Within LDA, TaHfScO6 (space group P-31c) (remark: doubtful: it includes the strain energy of another functional's geometry) is found to have a formation energy per atom of -3.60 eV atom⁻¹.
Within BLYP, PtW8 (space group I4/mmm) (remark: doubtful: it includes the strain energy of another functional's geometry) is found to have a formation energy per atom of 0.12 eV atom⁻¹.
ordered CoNiSn0.5Ge0.5 (space group Pmc21) was studied in PET-OMat-S (machine-learned potential), where its formation energy per atom equals -0.09 eV atom⁻¹.
Within PET-MAD-S 1.6 (machine-learned potential), Pb3ZnS2Se2 (space group R3m) is found to have a formation energy per atom of -0.63 eV atom⁻¹.